Computed values

According to GGA-PBEsol, Ti17CrO3 in R3m has a net spin moment of 0.0 μB/atom. At the r²SCAN level, beta-Ge3N4 in P63/m shows a calculated derivative of the energy gap with respect to ln V of -11.38 eV, a band gap pressure coefficient of 57.3 meV per GPa and a calculated volume deformation potential of the minimum direct band gap of -11.38 eV. According to r2SCAN+rVV10, TlAg2IO6 in R-3, rhombohedral has a ρ of 8.32 g/cm3, a formation energy with respect to competing phases of 47 meV atom⁻¹ and an energy of cohesion of 3.14 eV per atom. At the r²SCAN level, BaNi2Fe2N4 in P21/m, monoclinic shows a heat of formation of -0.3 eV per atom. At the r²SCAN level, In2B in Cmcm shows a volume per atom of 20 Å³ per atom. At the a learned potential, on a structure that the potential relaxed and DFT didn't level, Sc18Mo8NiB in P-6m2 shows a mean atomic volume of the structure optimised with a machine-learned potential and not with DFT of 19.96 Å³ per atom, a MLIP formation energy (MLIP-relaxed structure, no DFT relaxation) of -0.011 eV per atom and a MLIP energy above competing phases (MLIP-relaxed structure, no DFT relaxation) of 75 meV atom⁻¹. At the GGA-PBEsol level, VRuAs in P-62m, hexagonal shows a heat of formation of -0.3 eV per atom. At the r²SCAN level, Nb6BiSb in Pm-3, cubic shows a volume per atom of 19 Å³ per atom.